Task: estimate the DFT (LDA) result for Y3NbO7 (space group Pnma).
Answer: orientationally averaged effective hole mass (harmonic average) 2.839 mₑ

Task: estimate the PBEsol+U result for CuYF₆ (space group #148) (remark: doubtful).
Answer: orientationally averaged effective hole mass (harmonic average) 4.259 mₑ

Task: estimate the BLYP result for Bi2AlS4I (space group C2/m) (remark: doubtful).
Answer: orientationally averaged effective hole mass (harmonic average) 0.896 mₑ

Task: estimate the DFT (r2SCAN) result for RhBa₃C₃N₃ (space group #176) (+1.6% axial strain along [112̄0] at fixed cross-section).
Answer: orientationally averaged effective hole mass (harmonic average) 1.497 mₑ, strain energy 1.263 meV per atom and axial stress under uniaxial loading (tensile positive) 1.416 GPa

Q: What does r²SCAN+D3(BJ) give for C18H16Cl2N4Pd (space group P-1) (at 2 GPa) (remark: doubtful)?
A: The orientationally averaged effective hole mass (harmonic average) is 4.350 mₑ.

Q: What does revTPSS give for NbTlO₄ (space group #13) (fixed InNbO₄ cell) (remark: doubtful)?
A: The orientationally averaged effective hole mass (harmonic average) is 1.157 mₑ.

Q: What does LAK give for Al₂Sr₃O₆ (space group #139)?
A: The orientationally averaged effective hole mass (harmonic average) is 1.106 mₑ.

Task: estimate the DFT (r2SCAN) result for γ-TeO₂ (space group #19) (under uniaxial strain of +2% in the [001] direction).
Answer: orientationally averaged effective hole mass (harmonic average) 3.996 mₑ, median energy of optical transitions 6.885 eV, strain energy 0.495 meV per atom and axial stress under uniaxial loading (tensile positive) 0.670 GPa

Q: What does rVV10 give for CTe₂ (space group #60) (remark: doubtful)?
A: The orientationally averaged effective hole mass (harmonic average) is 0.299 mₑ.

Q: What does BEEF-vdW give for C₃H₉Br₂IS (space group #15) (remark: doubtful)?
A: The orientationally averaged effective hole mass (harmonic average) is 4.075 mₑ.

Task: estimate the DFT (LDA) result for GaScN₂ (space group #156) (pressure: 3 GPa).
Answer: orientationally averaged effective hole mass (harmonic average) 2.296 mₑ

Task: estimate the DFT (r2SCAN) result for PbRb₂Te₂ (space group #72) (+1.5% biaxial (001) strain at constant perpendicular cell length).
Answer: orientationally averaged effective hole mass (harmonic average) 1.672 mₑ, strain energy 2.090 meV per atom and mean biaxial stress (tension positive) 0.469 GPa

Task: estimate the r²SCAN+D3(BJ) result for C₆H₅NS₃ (space group #11) (pressure: 1 GPa) (remark: doubtful).
Answer: orientationally averaged effective hole mass (harmonic average) 3.271 mₑ

Q: What does DFT (PBEsol) give for Ca₂TeF₂ (space group #164) (biaxially strained by -1.5% in the (112̄0) plane) (remark: doubtful)?
A: The orientationally averaged effective hole mass (harmonic average) is 0.575 mₑ.

Q: What does vdW-DF2 give for WMoSSe3 (space group P21/m) (at 1.5 GPa)?
A: The orientationally averaged effective hole mass (harmonic average) is 0.954 mₑ.

Task: estimate the r²SCAN+D3(BJ) result for C₂H₄O₂SSe (space group #7) (under uniaxial strain of -2% in the [010] direction) (remark: doubtful).
Answer: orientationally averaged effective hole mass (harmonic average) 1.581 mₑ